DFT results

| formula | case | theory | remark | energy of the transition state less that on the clean surface, both relative to the gas [eV] |
|---|---|---|---|---|
| reaction Ru(cymene)(tmm)* + O* → Ru(cyclo[C(CH(CH3)2)CHCHC(CH2)CHCH])(tmm)* + OH* on Ru(0001) precovered with 5.0 O per nm² | 1.59 nm² cell, cymene: p-cymene, tmm: trimethylenemethane | RPBE//rev-vdW-DF2 | the clean surface's cell may differ in width | 0.60 |
| Al(N(CH3)2)3* → Al(N(CH3)2)2* + N(CH3)2* step on Al3Sc(111) with mixed Al/Sc termination and a preadsorbed Br layer of 7.9 atoms nm⁻² | 2.03 nm² cell | RPBE//rev-vdW-DF2 | the surface itself rearranges; the layer rearranges into a higher form than its reference, and a lower one may exist; only an estimate, as no saddle converged; it binds differently on the clean surface | 3.00 |
| surface reaction SiH3CH3_ad → SiH2CH3_ad + H_ad on Si-terminated NbSi2(10-12) in the presence of 5.2 coadsorbed I per nm² | 1.53 nm² cell | optB88-vdW//rev-vdW-DF2 | the same calculation in rev-vdW-DF2 missed its lab check on clean surfaces' barriers; the surface itself rearranges; the layer rearranges into a higher form than its reference, and a lower one may exist; it binds differently on the clean surface | 0.35 |
| surface reaction MoO2Cl2_ad → MoO2Cl_ad + Cl_ad on Si-terminated Mo3Si(110) in the presence of 11.8 coadsorbed O per nm² | 1.35 nm² cell | rev-vdW-DF2 | this method missed its lab check on clean surfaces' barriers; the layer has a lower arrangement that the search missed; the surface itself rearranges; the layer rearranges into a higher form than its reference, and a lower one may exist | 1.91 |
| CH3CH2OH* → CH3CHOH* + H* step on rhodium(111) carrying 2.5 preadsorbed N,N'-dimethylacetamidinate (Me-amd) ligands per nm² | 1.57 nm² cell, Me-amd: N,N'-dimethylacetamidinate | RPBE//rev-vdW-DF2 | it binds differently on the clean surface; the clean surface's cell may differ in width | 0.62 |
| the reaction Si3H8* + Cl* → SiH3SiH2SiH2* + HCl* on Co/Si-terminated CoSi(100) precovered with 8.5 Cl per nm² | 1.17 nm² cell | RPBE//rev-vdW-DF2 | the barrier may be too high, as the path starts above the reactants' lowest state; the surface itself rearranges; the layer rearranges into a higher form than its reference, and a lower one may exist; it binds differently on the clean surface | 5.86 |
| SiCl4* → SiCl3* + Cl* on the Ni-terminated (100) surface of δ-Ni2Si (b < a < c setting) with 2.9 CH2CHCH2/nm² preadsorbed | 1.05 nm² cell | RPBE//rev-vdW-DF2 | the layer rearranges into a higher form than its reference, and a lower one may exist; it binds differently on the clean surface; the clean surface's value is doubtful | 1.56 |
| the reaction CH3OH* → CH3O* + H* on Mo(321) precovered with 2.7 CH2CHCH2 per nm² | 1.11 nm² cell | RPBE//rev-vdW-DF2 | - | 0.27 |
| reaction Ir(hfac)(CO)2* → Ir(CF3C(O)CC(CF3)O)(CO)2* + H* on Ir(111) precovered with 4.3 C2H5 per nm² | 1.61 nm² cell, hfac: hexafluoroacetylacetonate | RPBE//rev-vdW-DF2 | the barrier may be too high, as the path starts above the reactants' lowest state | 2.72 |
| reaction SiH2I2* → SiH2I* + I* on Si-terminated IrSi(011) (axes b < a < c) precovered with 5.1 F per nm² | 1.57 nm² cell | rev-vdW-DF2 | this method missed its lab check on clean surfaces' barriers; the clean surface's value is doubtful | 0.16 |
| the reaction SiH3CH3* → CH3* + SiH3* on Ni/Si-terminated NiSi(111) precovered with 1.3 iPr-amd per nm² | 1.54 nm² cell, iPr-amd: N,N'-diisopropylacetamidinate | RPBE//rev-vdW-DF2 | the clean surface was searched harder than the layer; only an estimate, as no saddle converged; the clean surface's cell may differ in width; it binds differently on the clean surface | 0.26 |
| the reaction SiHCl3* → SiCl3* + H* on Si-terminated tetragonal MoSi2(112) precovered with 8.1 CO per nm² | 1.24 nm² cell | RPBE//rev-vdW-DF2 | the layer has a lower arrangement that the search missed; the surface itself rearranges; counts from the reactant's rearranged layer; the top may be too high, as its layer is in a higher form than the reactant's; may include a further rebuilding of the surface; only an estimate, as no saddle converged | 0.05 |